First-principles data

Calculations on the initial uptake of (2,4-dimethylpentadienyl)(ethylcyclopentadienyl)ruthenium after the inhibitor acetic acid (100 Pa; a full layer wherever it stays) on bare TiN(100) versus amorphous SiO₂ with 4.1 OH per nm² (partial pressure of the precursor: 10 Pa) with transition-state theory on r2SCAN+rVV10 (no better than guessing on published processes) (remark: this method missed its lab check on sticking probabilities; first steps on ideal surfaces, not a film's selectivity; one patch of a glass that a learned potential made; the slab has a lower form; this approach missed its lab check on selectivity; uptake on SiO2 is rough; uptake on TiN(100) may be too low) yield a log₁₀ of the uptake selectivity ratio, TiN(100) over SiO₂, at 150 °C of -48.1 and a log₁₀ of the uptake selectivity ratio, TiN(100) over SiO₂, at 250 °C of -38.9. With rev-vdW-DF2, we obtain for the reaction Al(Me-amd)Cl* → AlCl* + Me-amd* on Al/Co-terminated CoAl(110) (Me-amd: N,N'-dimethylacetamidinate) (remark: this method missed its lab check) an activation energy from the adsorbed reactant of 0.19 eV. With transition-state theory on r2SCAN+rVV10, we obtain for the reaction [C2H6N]* + HfCl4 → Cl* + [C2H6N]HfCl3 at a full inhibitor layer of bis(dimethylamino)dimethylsilane (bound by SiMe2(NMe2)2 → SiC4H12N* + C2H6N*; 1.3 per nm²) on bare W(110) surface (surface cell area 1.48 nm², p = 10 Pa) (remark: not checked against measurements; with estimated vibrations) an Arrhenius activation energy for reaction from the adsorbed state (250 °C) of 0.57 eV, a log10(A / s⁻¹) for the reaction from the adsorbed state at 250 °C of 11.8, a log10[k(250 °C)/s⁻¹] for the adsorbed precursor state reacting of 6.3, a log10 of the backward rate constant (s⁻¹) at 250 °C of 6.9 and a log10 of the reactive sticking coefficient at 250 °C of -7.1. Calculations on an N atom (bonded to 5 Ta at 2.20 to 2.24 Å; in the electrode's outer plane) in a stack of amorphous HfO₂ sandwiched between TaN(001) electrodes with r2SCAN ΔSCF (remark: atoms' shifts narrowly missed their lab check; one small model of the interface) yield a N 1s core-electron binding energy (CEBE) from the Fermi level, with one-line calibration to experiment of 397.39 eV and a N 1s core-level shift relative to the mean binding energy inside the electrode of -0.49 eV. Calculations on nitrogen substituting for oxygen in amorphous InGaZnO₄ generated with a cooling rate of 270 K/ps (O site, original bond lengths Ga–O 1.87 Å, Zn–O 2.03 and 2.05 Å, In–O 2.26 Å, EF at the CBM, referenced to ½N₂ and ½O₂) with HSE06 (relaxed in HSE06) (remark: a learned potential made the glass; not checked against measurements, and a related check on crystals missed; one site in one model) yield a formation energy in charge state +1 of 5.50 eV, a formation energy in charge state 0 of 4.89 eV and a formation energy in charge state -1 of 3.27 eV. With B2GP-PLYP-D3(BJ)//ωB97X-D3(BJ), we obtain for the gas-phase ion-pair formation e⁻ + GeF2(NH2) → GeF(NH2)⁺ + F⁻ + e⁻ (remark: not checked against measurements) a thermochemical threshold at 0 K of 9.40 eV. Calculations on interstitial H in amorphous Ga-Zn oxide (Ga:Zn = 1:1) (162-atom sample no. 3) with HSE (remark: a learned potential made the glass; the activation energy is too high, to judge by measurements; the highest saddle's energy is only estimated) yield a migration energy for long-range transport measured from the global-minimum site, charge state +1 of 1.42 eV. Calculations on molecular O₂ trapped interstitially in an amorphous In/Ga/Zn oxide, In:Ga:Zn = 1:2:1 (at a void-edge site hosting molecular O₂ (S = 1) at q = 0, neither O coordinated to a metal) with r²SCAN (remark: a learned potential made the glass; not checked against measurements, and a related check on crystals missed; one site in one model; in a larger cell the conduction band may take its electrons) yield an effective correlation energy U of 0.52 eV.